With r2SCAN with HSE06 band edges, we obtain for Os3Ti on amorphous ZrO2 (remark: a learned potential made the glass; doubtful) a hole injection barrier of 3.66 eV.
With r2SCAN+rVV10 with HSE06 band edges, we obtain for MoB2(01-12) (R-3m) on AlSb(110) (F-43m) (remark: this method failed a lab check: a barrier's change between two metals on one substrate) an electron injection barrier of 1.39 eV and a hole injection barrier of 0.167 eV.
With r2SCAN+rVV10, we obtain for a Rb2O(111) (Fm-3m)/Sb2Se3(100) (Pnma) junction a work per unit area to separate the interface into two free surfaces of 0.320 J/m2, a shortest interatomic distance across the interface of 3.41 Å and an interfacial dipole of -2.61 eV.
With r2SCAN+rVV10, we obtain for a BaZrO3(100) (Pm-3m)/LaP(100) (Fm-3m) junction a work per unit area to separate the interface into two free surfaces of 1.91 J/m2, a shortest interatomic distance across the interface of 2.61 Å and an interfacial dipole of -0.923 eV.
With r2SCAN+rVV10 with HSE06 band edges, we obtain for Cmcm NbB(010) on F-43m GaAs(110) (remark: this method failed a lab check: a barrier's change between two metals on one substrate) an electron injection barrier of 0.867 eV and a hole injection barrier of 0.439 eV.
With r2SCAN, we obtain for Ru on amorphous ZrO2 (remark: a learned potential made the glass; this method failed a lab check: effective work function on HfO₂) an effective work function of the metal on the dielectric of 4.41 eV.
Calculations on the HfO2(010) (Pbca)/GeSb2Te4(0001) (R-3m) interface with r2SCAN+rVV10 with HSE06 band edges yield a VBO (HfO2 relative to GeSb2Te4) of -3.51 eV and a CBO (HfO2 relative to GeSb2Te4) of 2.27 eV.
Calculations on V(110) (Im-3m) on ZnTe(110) (F-43m) with r2SCAN+rVV10 with HSE06 band edges (remark: this method failed a lab check: a barrier's change between two metals on one substrate) yield an electron injection barrier of 0.656 eV and a hole injection barrier of 1.38 eV.